Computed values

- amorphous Al₂O₃ with 7.2 F/nm², reaction Al(OCH3)* + F* + Si(CH3)3(OCH3)(g) → Al(OCH3)2* + SiF(CH3)3(g) at a top Al atom (originally bonded to 2 O and 2 F), 1.11 nm² cell: HSE06-D3(BJ)//r2SCAN+rVV10 (remark: not checked against measurements; one patch of a glass that a learned potential made; the surface is metastable, as it has a lower form) reaction energy of ligand uptake -0.02 eV
- HfF₄(100) with one added HfF₄ unit, reaction Hf(acac)* + F* + Hacac(g) → Hf(acac)2* + HF(g) at the added Hf atom (originally bonded to 6 F), 1.52 nm² cell: r2SCAN+rVV10 (remark: not checked against measurements) reaction energy of ligand uptake -0.56 eV
- α-AlF₃ (112̄0), reaction AlCl* + F* + HCl(g) → AlCl2* + HF(g) at a top Al atom (originally bonded to 5 F), 1.39 nm² cell: rev-vdW-DF2//r2SCAN+rVV10 (remark: not checked against measurements; a state may be metastable) reaction energy of ligand uptake 0.77 eV
- bare (1̄11) surface of monoclinic HfO₂, reaction Hf* + Htfac(g) → Hf(tfac)* + H* (on O) (tfac = trifluoroacetylacetonate) at a top Hf atom (originally bonded to 6 O), 1.31 nm² cell: rev-vdW-DF2//r2SCAN+rVV10 (remark: not checked against measurements) reaction energy of ligand uptake -2.48 eV